First-principles data

Calculations on the point defect Li_Mg in MgCd2Te3 (Cc, monoclinic) with hybrid DFT (HSE06) (remark: further charges may be stable) yield a charge-state transition level (-1/+1) referenced to the VBM of 0.18 eV and a charge-state transition level (-1/+1) under the CBM of 1.97 eV.
Calculations on the V_B–N_B pair in hexagonal boron nitride with DFT (r2SCAN) (remark: the host may rearrange around N_B–v_B(-3); N_B–v_B(-3) may not be converged) yield a charge-state transition level (-3/-2) referenced to the VBM of 4.16 eV.